When C diffusing interstitially in rutile tin(IV) oxide in P42/mnm (net charge +4) is calculated with HSE06 hybrid DFT, the migration barrier (along [0 0 1]) is 1.01 eV.
We ran r2SCAN meta-GGA on a neutral Ac vacancy in SrAcAl3O7 in Cmm2 (Ac-rich) and found that its defect formation energy is 14.98 eV.
We ran r²SCAN with HSE06 band edges on Cl on O's site in RbZn2(HPO4)(PO4) in P-1 (site 2i at 0.46 0.73 0.98) and found that its zero phonon line (hole capture at charge -1) is 3.34 eV, its relaxation energy (hole capture at charge -1) is 1.89 eV, its mean phonon energy (hole capture at charge -1) is 41 meV, its classical barrier to nonradiative capture (hole capture at charge -1) is 0.28 eV, its emission peak if radiative (hole capture at charge -1) is 1.45 eV and its emission width at 300 K (hole capture at charge -1) is 0.81 eV.
We ran r²SCAN with HSE06 band edges on Ge vacancy in Ca2Ge7O16 in P-4b2 (site 2d at 0 0.5 0.5) (remark: further charges may be stable) and found that its zero phonon line (electron capture at charge +1) is 3.47 eV, its relaxation energy (electron capture at charge +1) is 1.02 eV, its mean phonon energy (electron capture at charge +1) is 96 meV, its lower bound on the Huang Rhys factor (electron capture at charge +1) is 10.7, its classical barrier to nonradiative capture (electron capture at charge +1) is 1.47 eV and its emission peak if radiative (electron capture at charge +1) is 2.45 eV.
When cubic boron monoarsenide in F-43m is calculated with r2SCAN meta-GGA, the nearest neighbours (B–As) is 2.07 Å.
We ran r²SCAN with HSE06 band edges on a F-for-Te substitution (FTe) in cubic Nb3Sb2Te5 in I-43m (Wyckoff 12d, x = 0.25, y = 0.5, z = 0) (remark: further charges may be stable) and found that its unpaired electrons (charge +1) is 0.00, its unpaired electrons (charge 0) is 1 and its unpaired electrons (charge -1) is 0.00.
When tetragonal Li2Sr3(101) surface in P42/mnm (top layer Sr, then Li) is calculated with r2SCAN meta-GGA, the work function is 2.59 eV.
We ran r²SCAN+rVV10 on rhombohedral Ba2MgAu in R3m and found that its exfoliation energy is 32.7 meV/Å², its exfoliation energy is 160 meV/atom, its layer states at Fermi level is 0.94 per eV per atom, its layer work function is 2.48 eV and its layer thickness between outermost nuclei is 4.35 Å.
We ran r2SCAN meta-GGA on eta-W3Fe3N(110) surface (top layer Fe, then W2Fe3N) and found that its work function is 4.04 eV.
When orthorhombic SnP2N4(100) surface in Cmm2 (top layer half a layer of Sn4N4, then 4 P, from the bulk band edges) is calculated with r2SCAN meta-GGA, the ionization potential is 5.70 eV.
We ran r²SCAN+rVV10 on the (001) surface of Ta5S8 in C2/m (ending in TaS over S) and found that its outer atoms move out from slab middle (S) is 0.03 Å and its outer atoms move out from slab middle (Ta) is -0.31 Å.
We ran r2SCAN meta-GGA on β-divanadium nitride(11-21) surface in P-31m (top layer half a layer of N, then 3 V) and found that its tensile surface stress averaged over directions is 1.2 N/m.
When a neutral V vacancy in HfV2O7 in Pa-3 (V-rich) is calculated with r2SCAN meta-GGA, the defect formation energy is 12.24 eV.
We ran r2SCAN meta-GGA on tetragonal Cu3AsSe4 in I-42m and found that its volume is 21.4 Å³ per atom.
When cubic Mg3NF3(210) surface in Pm-3m (top layer half a layer of MgF2, then Mg2NF) is calculated with r2SCAN meta-GGA, the surface energy is 1.47 J/m².
We ran HSE06 hybrid DFT on a randomly substituted solid solution of AgGa0.5Rh0.5O2 in R-3m and found that its calculated band gap is 2.21 eV.
When a randomly substituted solid solution of Y0.5Sr0.5Si in Cmcm is calculated with r2SCAN meta-GGA, the energy of formation is -0.64 eV per atom.
We ran r2SCAN meta-GGA on NaCl-type neptunium phosphide(110) surface (top layer NpP, then NpP) and found that its outer atoms move out from slab middle (P) is -0.15 Å and its outer atoms move out from slab middle (Np) is -0.19 Å.
When the (001) surface of Ag2CdSiTe4 in I-42m (ending in half a plane of Ag over 2 Te) is calculated with r²SCAN+rVV10, the surface energy is 0.34 J/m².
We ran r2SCAN meta-GGA on a neutral O vacancy in K6CuSi2O8 in P-1 (site 2i at 0.25 0.73 0.99, O-rich) and found that its defect formation energy is 4.97 eV.
When H at an interstitial site (H_{i}) in tetragonal Ga2SbSe4 in P4/nnc (under the most favorable growth conditions for the defect) is calculated with r²SCAN+rVV10 with HSE06 band edges, the formation energy with Fermi level in mid gap is 1.51 eV.
We ran r2SCAN meta-GGA on the dilute limit of Si doping in V2GaC MAX phase (remark: it replaces Ga; with a chemical potential of -0.66 eV for the replaced atom) and found that its heat of solution from its element is -0.60 eV.
When tetragonal Pr5Tl3(110) surface in I4/mcm (top layer 2 Pr, then Tl) is calculated with r2SCAN meta-GGA, the work function is 2.93 eV.
When a random alloy of Mo0.738Cr0.262Si2 in P6222 is calculated with r2SCAN meta-GGA, the mean nearest neighbour distances (Mo–Si) is 2.60 Å and the mean nearest neighbour distances (Cr–Si) is 2.55 Å.
When a N-for-O substitution (NO) in triclinic Li8Nb2O9 in P-1 (Wyck. 2i, x/a = 0.1, y/b = 0.38, z/c = 0.66) is calculated with r²SCAN with HSE06 band edges (remark: further charges may be stable), the emission width at 300 K (electron capture at charge 0) is 0.75 eV.
When antisite Se on the Ge sublattice (SeGe) in tetragonal In2GeSe in I-42d is calculated with r²SCAN+rVV10 with HSE06 band edges (remark: further charges may be stable), the transition level above valence band (+2/+1) is 0.48 eV, the transition level below conduction band (+2/+1) is 0.01 eV, the transition level above valence band (+1/0) is 0.48 eV and the transition level below conduction band (+1/0) is 0.00 eV.
When a F-for-S substitution (FS) in monoclinic Cu2ZnSiTeS3 in Cm (at (0.86, 0, 0.71), Wyckoff 2a) is calculated with DD-RSH-CAM, the transition level above valence band (+1/-1) is 1.42 eV and the transition level below conduction band (+1/-1) is 0.74 eV.
We ran HSE06 hybrid DFT on tetragonal MgRu2O6(101) surface in P42/mnm (top layer O, then RuO, from the bulk band edges) and found that its ionization potential is 7.48 eV.
We ran r²SCAN with HSE06 band edges on a La-for-Ca substitution (LaCa) in hexagonal CaCuSb in P63/mmc (under the most favorable growth conditions for the defect) and found that its formation energy with Fermi level at valence band top (charge +1) is 0.74 eV.
We ran r²SCAN+U on tetragonal CaFeO2(001) surface in P-421m (top layer Ca, then 2 O) and found that its outer atoms move out from slab middle (Ca) is -0.29 Å.
We ran r2SCAN meta-GGA on half-Heusler MnNiSb in F-43m and found that its sizes of spin moments (with spin-orbit coupling, Mn) is 3.88 μB, its sizes of spin moments (with spin-orbit coupling, Ni) is 0.18 μB and its net spin moment (with spin-orbit coupling) is 4.06 μB per formula unit.
We ran r²SCAN with HSE06 band edges on Br vacancy in Li6NBr3 in Ibca (site 8d at 0.25 0.23 0) and found that its unpaired electrons (charge +1) is 0.00, its unpaired electrons (charge 0) is 1 and its unpaired electrons (charge -1) is 0.00.